compound, symmetry, method, largest lasting moment of a d shell in the paramagnet [μB], largest instantaneous moment of a d shell [μB], mass enhancement of the quasiparticles
Co, Pm-3n, PBEsol+DMFT, 0.946, 1.656, 2.522